otherwise H-saturated Si(001)(2×1) containing rebonded SB steps, reaction CH3* + H* → CH4(g) (recombinative desorption) at two neighbouring rebonded atoms at a step's foot (Si-CH3 and Ge-H), 4.73 nm² cell / transition-state theory on HSE06-D3(BJ)//r2SCAN+rVV10 (remark: r2SCAN+rVV10 missed its lab check on barriers; a state with two lone dangling bonds may have a lower, spin-polarized form) / log10[k(400 °C)/s⁻¹] -6.8 / log10[k(600 °C)/s⁻¹] -2.2 / log10[k(800 °C)/s⁻¹] 0.7 / log10[k(1000 °C)/s⁻¹] 2.7
cubic diamond (carbon), substitutional Fe impurity (FeC), charge -1, spin 1/2, about C3v symmetry / r2SCAN on HSE06 geometries / total net spin on carbon atoms 0.41 electrons / total net spin on iron atoms 0.59 electrons
amorphous InGaZnO_x (In/Ga/Zn molar ratio 10/1/1), O atom (bonded to 3 In and 1 Ga; 2.65 Å from the defect) at interstitial H (charge -1; as H on metal; nearest metals Zn at 1.9 Å, Ga at 2.0 Å, In at 2.1 Å, In at 3.1 Å and In at 3.1 Å) / LAK on r2SCAN geometries (remark: such values missed their lab check; a learned potential made the glass; usually not the lowest form at this charge) / ¹⁷O C_Q 1.99 MHz
the gas-phase ligand exchange Zr(N(CH3)2)4 + Al(CH3)3 → Zr(N(CH3)2)3(CH3) + Al(N(CH3)2)(CH3)2 / ωB97X-D3(BJ) / r_Zr–C (new bond in product 1) 2.26 Å / Mayer bond order of the new Zr-C bond in the first product 1.03 / Hirshfeld charge of Zr in the first product 0.65 e / r_Al–N (new bond in product 2) 1.78 Å / Al–N Mayer bond order in the second product (new bond) 1.14 / Hirshfeld (stockholder) charge on the second product's Al atom 0.57 e
C-type scandium oxide, N replacing O (NO), net spin 1 μB at charge +4 and 2 μB at charge +3, in a metastable form at charge +4 / HISS (remark: may be a broken-symmetry spin state; one charge is never the lowest (negative U); an unsure charge correction; the carrier changes its orbital on the way; such barriers missed their lab check, and real ones can be far lower) / classical hole capture barrier at charge +3 from the configuration coordinate diagram 0.18 eV / E_b (Marcus), hole capture, q = +3 0.16 eV
reaction Cu(P(CH3)3)(acac)* → Cu(P(CH3)3)* + acac* on Al-terminated θ-CuAl2(001) precovered with 10.9 Al per nm², 1.83 nm² cell, acac: acetylacetonate / RPBE//rev-vdW-DF2 (remark: the saddle has no imaginary mode on a rigid slab; an earlier saddle may be higher) / TS energy vs. gas-phase reactant -0.97 eV
InGaZnO4 in the amorphous state, O atom (bonded to 1 In and 2 Ga; to 3 Ga without the defect; 2.63 Å from the defect) at an O vacancy holding one H (charge -1; as H on metal; the missing O was bonded to 1 In, 1 Ga and 1 Zn; nearest metals Zn at 1.7 Å, In at 1.9 Å, Ga at 2.3 Å, Ga at 2.6 Å and Ga at 3.1 Å) / r2SCAN (remark: not checked against measurements; a learned potential made the glass; it may ionize in a larger cell; metals trap two of the electrons, and in HSE06 such forms are almost never as stable as charge +1; without the cell's charged background, about 0.2 eV higher per unit of positive charge; with the core hole its sign may differ) / initial-state O 1s core-level binding energy shift relative to the O average in the defect-free film -0.25 eV / O 1s binding energy shift in the initial-state approximation, relative to the same atom without the defect -0.31 eV
ionization equilibrium [Ce(C6H5O7)(H2O)5]⁺ ⇌ H⁺ + [Ce(C6H5O7)(OH)(H2O)4] in aqueous media, ligand, in any protonation state: citrate / ωB97M-V/C-PCM//B3LYP-D4 with no outer waters and a literature proton hydration energy (remark: the same calculation in ωB97M-V/SMD missed its lab check) / pKa (25 °C) -2.9